La3Ru2Sn7 (P2/m) was studied in PBEsol, where its density of states within about 0.4 eV of the Fermi level equals 0.635 states/eV per atom.
Within HISS, a neutral Ni vacancy (next to 2 Au and 6 Sn) in InAuNiSn (P3m1) (36-atom cell) is found to have a density of states within about 0.4 eV of the Fermi level of 0.377 states/eV per atom.
Within r2SCAN, MgIrP (Pnma) is found to have a density of states within about 0.4 eV of the Fermi level of 0.297 states/eV per atom.
Within HSE06, a Si-for-Ga substitution (Si(Ga)) in TaV2Ga (P4/mmm) (1 in 8) is found to have a density of states within about 0.4 eV of the Fermi level of 0.591 states/eV per atom.